Q: What does PBEsol on HSE06 geometries give for the model's 15 Al atoms bonded to four O in the amorphous Al2O3 in a stack of Al₂O₃-on-Al₀.₂₅Ga₀.₇₅N heterostructure with (0001) substrate orientation (remark: atoms' shifts narrowly missed their lab check; one small model of the interface; the glass has partly ordered; the frozen core made Al's shifts 12% off in test molecules; includes this model's interface dipole)?
A: The mean Al 2p chemical shift (initial state) from the average binding energy in the bulk-like Al₀.₂₅Ga₀.₇₅N region is 0.35 eV, the lowest value of the initial-state Al 2p core-level shift (CLS) with the mean line inside the Al₀.₂₅Ga₀.₇₅N set to zero is -0.18 eV and the top of the range of initial-state Al 2p core-level shifts referenced to the average line inside the Al₀.₂₅Ga₀.₇₅N is 0.81 eV.